{"formula": "SrTaSbO6", "sg": "P-31c", "xc": "r2SCAN", "ratio of bulk to shear moduli (K/G)": 2.16, "compressional wave velocity [km/s]": 5.13, "S-wave velocity V_S [km/s]": 2.75, "mean sound velocity v_m [km/s]": 3.07, "T_Debye [K]": 374, "minimum lattice thermal conductivity [W/m-K]": 0.99}